In experiments on GeTe (amorphous), the optical gap is 0.5 eV (300 K, photon energy where absorption coefficient is 100 cm-1, optical absorption).
Task: estimate the HSE06+D3(BJ) result for germanium monotelluride (space group #51).
Answer: calculated band gap 0.00 eV

Task: estimate the HSE06 result for Pd4FeNi4 (space group I4/mmm).
Answer: calculated band gap 0.00 eV

Q: What does HSE06+D3(BJ) give for C$_{2}$H$_{18}$HgN$_{2}$O$_{12}$S$_{2}$ (space group #2) (at 1 gigapascals)?
A: The calculated band gap is 5.28 eV.

Task: estimate the HSE06 result for ZrCrNi4Te6 (space group Pm) (on the lattice of ZrTiNi4Te6) (remark: doubtful).
Answer: calculated band gap 0.00 eV

Task: estimate the PBEsol+DMFT result for FeCoSi (space group #62) (biaxially strained by +2.4% in the (010) plane, cell otherwise fixed).
Answer: calculated band gap 0.00 eV

Task: estimate the PBEsol+DMFT result for Ta$_{2}$NiAs (space group #11) (biaxially strained by +1% in the (100) plane).
Answer: calculated band gap 0.00 eV

As measured, unstrained AgSbS2 (phase not stated) has a band gap of 1.72 eV.
Task: estimate the OFR2 result for silver antimony sulfide (space group #62) (biaxially strained by -0.5% in the (010) plane).
Answer: calculated band gap 1.24 eV

Task: estimate the LDA result for MgTa2B6 (space group P6/mmm).
Answer: calculated band gap 0.00 eV

Measurements on unstrained SiC (4H, P63mc) find a band gap of 3.3 eV (indirect).
Q: What does GW (G0W0 from r2SCAN) give for 4H-silicon carbide ([1$\bar{1}$00], [11$\bar{2}$0] shear strain component = +1.5%)?
A: The calculated band gap is 3.19 eV.

Task: estimate the HSE06 result for Sc$_{5}$Bi$_{4}$S (space group #139) (lattice fixed to that of Sc$_{5}$Sb$_{4}$S).
Answer: calculated band gap 0.00 eV

Task: estimate the PBEsol0 result for tetragonal scheelite lutetium niobate.
Answer: calculated band gap 6.20 eV

Q: What does r2SCAN0 give for BaSr$_{5}$ZrO$_{8}$ (space group #71)?
A: The calculated band gap is 5.79 eV.

Q: What does HSE06 give for TiW$_{3}$Co$_{8}$ (space group #115)?
A: The calculated band gap is 0.00 eV.

Task: estimate the HSE12s result for AsS$_{2}$ (space group #164).
Answer: calculated band gap 0.00 eV

Q: What does HSE06 give for Pt2Cu2Ga (space group R-3m)?
A: The calculated band gap is 0.00 eV.

Task: estimate the HSE06 result for Sr$_{2}$Os$_{4}$GeP$_{3}$ (space group #38).
Answer: calculated band gap 0.00 eV

Task: estimate the HSE12s result for Hf2SnS4Te2 (space group P3m1).
Answer: calculated band gap 0.00 eV

Task: estimate the PBEsol result for Fe$_{2}$Pd$_{7}$ (space group #162) (lattice fixed to that of Fe$_{2}$Ni$_{7}$).
Answer: calculated band gap 0.00 eV

In experiments on unstrained CrSi2 (C40, P6222), the band gap is 0.35 eV (thermal gap, resistivity and Hall effect).
Task: estimate the HSE06 result for hexagonal chromium disilicide (biaxially strained by +1.5% in the (0001) plane, cell otherwise fixed).
Answer: calculated band gap 1.38 eV

Task: estimate the r2SCAN result for NbAg$_{2}$ (space group #191) ([0001], [1$\bar{1}$00] shear strain component = +1.12%).
Answer: calculated band gap 0.00 eV

Task: estimate the LDA+SOC result for La2GeBr2 (space group P-3m1).
Answer: calculated band gap 0.22 eV

Q: What does PBEsol give for MoNb9 (space group P4/mmm)?
A: The calculated band gap is 0.00 eV.

As measured, MgSiO3 (enstatite, Pbca) at ambient pressure has a band gap of 8.8 eV (300 K, normal-incidence specular reflectance).
Q: What does LC-ωPBE give for MgSiO3 post-perovskite (space group Cmcm) (at 3 GPa)?
A: The calculated band gap is 13.37 eV.

Task: estimate the r2SCAN+rVV10 result for MgTeMoO$_{6}$ (space group #18) (biaxially strained by +3% in the (001) plane, cell otherwise fixed).
Answer: calculated band gap 3.35 eV